| Crystal | Symmetry | System | Functional | Strain energy per atom [meV per atom] | Mean in-plane normal stress in the tension-positive convention [GPa] |
|---|---|---|---|---|---|
| Mo$_2$TaTi | Imm2, No. 44 | (100) biaxial strain, ε = +2% | EAM (force field) | 11.12 | 5.293 |
| Co$_3$Fe$_2$Ni$_3$ | P$\bar{4}$m2, No. 115 | (001) biaxial strain, ε = -1% | MEAM (force field) | 1.935 | -2.798 |